Computed values

Q: What does HSE06 give for an As vacancy near the heterointerface of In₀.₅Ga₀.₅As grown pseudomorphically on InP(001) (at a depth of 9.6 Å in the In₀.₅Ga₀.₅As from interface 2, with 2 Ga + 2 In as nearest neighbors) (remark: one site in one model; one charge is only metastable; this method missed its lab check; includes rebonding)?
A: The vertical charge transition level above the In₀.₅Ga₀.₅As VBM (charge +2 → +1) is 0.13 eV, the relaxation energy after the vertical transition from charge +2 to +1 is 0.69 eV and the mass-weighted distortion ΔQ (+2/+1) is 8.1 amu^½ Å.

Task: estimate the HSE06 result for an In vacancy in the interfacial region between Al₂O₃ and the As-terminated In₀.₅Ga₀.₅As(001) substrate (distance 2.3 Å into In₀.₅Ga₀.₅As from interface 2, As-terminated (001) lower face of In₀.₅Ga₀.₅As meeting Al₂O₃, site coordinated by 4 As) (remark: one site in one model; one charge is only metastable; includes a wider rearrangement of the stack; this method missed its lab check).
Answer: vertical charge transition level above the In₀.₅Ga₀.₅As VBM (charge -2 → -3) 1.37 eV, relaxation energy after the vertical transition from charge -2 to -3 0.11 eV, vertical charge transition level above the In₀.₅Ga₀.₅As VBM (charge -3 → -2) 0.97 eV, relaxation energy after the vertical transition from charge -3 to -2 0.29 eV and mass-weighted distortion ΔQ (-2/-3) 3.4 amu^½ Å